Computed values

Crystal, Symmetry, System, Method, Remark, Result
O9Sr3Ti2Zr, P-3m1, "neutral Zr on the Ti site, 30-atom cell", DFT (PBE), -, calculated largest Eg near the Fermi energy 2.430 eV; calculated energy of the lowest unoccupied state relative to the highest occupied state 2.430 eV
ordered In0.5Ga0.5P0.5As0.5(11-20) surface, P3m1, 4.1 Å film, HSEsol, -, calculated band gap 2.53 eV
Ga2Se3, -, "(010) slab, about 12 Å thick, with Te for the outermost Se", DFT (PBEsol), -, electron affinity (EA) 4.14 eV
ordered Ge0.875Si0.125, Amm2, "neutral Ge on the Si site, 32-atom cell", hybrid DFT (HSE06), -, calculated largest Eg near the Fermi energy 0.821 eV; calculated energy of the lowest unoccupied state relative to the highest occupied state 0.821 eV
Al2AsInP2, Imm2, "In-site Cd, 1 in 5", PET-MAD-S 1.6 (machine-learned potential), -, substitution energy E_sub 0.65 eV
TiIrSi2, P21/m, "(001) surface, 6.0 Å film", PET-OMat-S (machine-learned potential), -, surface energy σ 1.82 J/m^2
CoFeNi(11-20) surface, P3m1, 6.1 Å film, DFT (LDA), -, electronic DOS in a window of about ±0.2 eV centered on the Fermi energy 1.271 states/eV per atom; spin polarisation near the Fermi level -69.93 %; maximum atom-resolved spin moment 2.996 Bohr magnetons
InMgRuZr, P4mm, -, DFT (PBEsol), -, electronic DOS in a window of about ±0.2 eV centered on the Fermi energy 0.516 states/eV per atom; ⟨vF⟩ 4.156 10⁵ m/s
ordered Cs2HgTe0.5S1.5, Pm, -, DFT (PBEsol), doubtful: the cell and its end members may not have kept one structure, mixing enthalpy with respect to Pbam Cs2HgS2 and Pbam Cs2HgTe2 9.083 meV per atom
HfNbS4, P-3m1, "Nb-site vanadium, 1 in 4", PBE+D3(BJ), -, substitution energy E_sub 0.68 eV
Fe2PdPt(110) surface, Pmmm, 4.3 Å film, PET-OMat-S (machine-learned potential), -, surface energy σ 1.64 J/m^2
ordered Ga0.6Al0.4P0.2As0.8, Cm, -, PBEsol+D3(BJ), doubtful: it includes the strain energy of another functional's geometry, ΔHf -0.30 eV atom⁻¹
ordered Sb2S1.5Se1.5, Pmc21, "isolated sheet, 1 layer", PBE+D3(BJ), doubtful, ionization energy 5.33 eV
AgBiBrCsI5K, Imm2, -, DFT (PBEsol), doubtful, CBM effective mass 0.21 m0
NNaSn, P63mc, "Sn-site Sb, 1 in 8", PET-OMat-S (machine-learned potential), -, substitution energy E_sub 0.64 eV
In5N2P3(11-20) surface, R3m, 5.8 Å film, MACE-MPA-0 (machine-learned potential), -, surface energy σ 0.55 J/m^2
CaSb2, P21/m, "(010) surface, 8.6 Å film", DFT (r2SCAN), -, surface energy σ 0.53 J/m^2
Ge5SiN8, R-3m, "Al substituting for Ge (4-fold site), 1 in 10", DFT (PBEsol), doubtful, total spin magnetic moment of the cell 0.199 Bohr magnetons; maximum atom-resolved spin moment 0.027 Bohr magnetons
ordered Sn0.0625Ge0.0625Si0.875, Amm2, -, DFT (PBE), -, calculated band gap 0.39 eV
chalcopyrite GeMgP2, -, "neutral P vacancy, 32-atom cell, from the pure elements", r²SCAN+D3(BJ), doubtful: it includes the strain energy of another functional's geometry, defect formation enthalpy ΔHf 2.55 eV
FeNi(010) surface, Cmmm, 21.5 Å film, DFT (PBE), -, magnetization M 1.67 μB per atom
Pt3S2Se4, P-3m1, "Pt-site Al (next to 6 Se), 1 in 12", r²SCAN+rVV10, -, electronic DOS in a window of about ±0.4 eV centered on the Fermi energy 0.149 states/eV per atom
Sr2ZrTiO6, I4/m, -, AM05, -, V/N 12.8 Å³/atom
ordered In0.25Ga0.75As0.5Sb0.5, P3m1, -, DFT (PBE), -, V/N 28.4 Å³/atom